aqueous conversion of [Te(HO2)(OH)3] (seesaw, singlet, ligand bound by 1 O, protonated at O) to [TeO(HO2)(OH)] (trigonal pyramidal, singlet, ligand bound by 1 O, protonated at O), balanced by liquid water; ligand, in any protonation state: peroxide by LC-ωPBE-D3(BJ)/SMD//B3LYP-D4 with no outer waters (remark: not checked against measurements) → standard Gibbs energy change at 25 °C 4.8 kJ/mol